Calculations on an antiparallel bilayer of H-WTe2 on ZrS2 in AbC CbC stacking (stacking order: bottom → top, anions: uppercase, in-plane lattices: strained to match) with optB86b-vdW (remark: not checked against measurements; rough, as the gap is nearly or fully closed; sensitive to the choice of valence shells) yield an energy relative to AbC AcA stacking of 90.18 meV per unit cell and an interlayer gap Δz between the interfacial atomic planes of 3.716 Å.